Simulation summary

Task: estimate the r2SCAN-D4//ωB97X-D3(BJ) result for the gas-phase dissociative ionization e⁻ + GaMe3(AsH3) → GaMe3 + AsH3⁺ + 2 e⁻ (remark: not checked against measurements).
Answer: thermochemical threshold energy at 0 K 9.97 eV

Q: What does B2GP-PLYP-D3(BJ)//ωB97X-D3(BJ) give for the gas-phase dissociative ionization e⁻ + ZrCp(NH2) → Zr(NH2)⁺ + Cp + 2 e⁻ (remark: not checked against measurements)?
A: The thermochemical threshold energy at 0 K is 10.70 eV.